Computed values

Q: What does HISS give for a Ga vacancy with added 3 H near the interface of amorphous Al2O3 on amorphous InGaZnO4 (0.4 Å into the amorphous InGaZnO4 from interface 1) (remark: one site in one model; includes a wider rearrangement of the stack; not checked against measurements)?
A: The binding energy (positive if bound) relative to 3 free H atoms (charge +2 before and after) is 12.89 eV, the binding energy (positive if bound) relative to 3 free H atoms (charge +1 before and after) is 11.85 eV, the binding energy (positive if bound) relative to 3 free H atoms (charge 0 before and after) is 13.81 eV and the binding energy (positive if bound) relative to 3 free H atoms (Fermi level at mid-gap of amorphous InGaZnO4) is 12.96 eV.

Task: estimate the DFT (r2SCAN) result for In vacancy with 3 added H atoms near the amorphous HfO2/amorphous In3GaZn2O8 interface (a-In3GaZn2O8 side of interface 1, d = 3.2 Å) (remark: one site in one model; includes a wider rearrangement of the stack; a broken-symmetry spin state; not checked against measurements).
Answer: binding energy (positive if bound) relative to 3 free H atoms (charge +2 before and after) 13.20 eV

Task: estimate the hybrid DFT (HSE06) result for a Si vacancy with added 3 H near the interface of HfO2/SiO2 on Si0.75Ge0.25(001) strained to Si (3.1 Å into Si0.75Ge0.25 from interface 1 (top (001) face of Si0.75Ge0.25, in contact with SiO2)) (remark: one site in one model; the defect moves or rebonds away from this site; an unsure charge correction; not checked against measurements).
Answer: binding energy (positive if bound) relative to 3 free H atoms (Fermi level at the VBM of Si0.75Ge0.25) 7.14 eV, binding energy (positive if bound) relative to 3 free H atoms (Fermi level at mid-gap of Si0.75Ge0.25) 5.27 eV and binding energy (positive if bound) relative to 3 free H atoms (Fermi level at the CBM of Si0.75Ge0.25) 3.70 eV

Task: estimate the DFT (r2SCAN) result for a Ga vacancy with added 3 H near the interface of amorphous HfO2 on amorphous InGa3Zn2O8 (3.0 Å into the amorphous InGa3Zn2O8 from interface 1) (remark: one site in one model; the defect moves or rebonds away from this site; includes a wider rearrangement of the stack; an unsure charge correction; not checked against measurements).
Answer: binding energy (positive if bound) relative to 3 free H atoms (charge +2 before and after) 13.31 eV